DFT results

| Compound | Symmetry | Method | Volume [Å³ per atom] |
|---|---|---|---|
| MnFe3Ga2 | No. 65 | DFT-r2SCAN | 12.8 |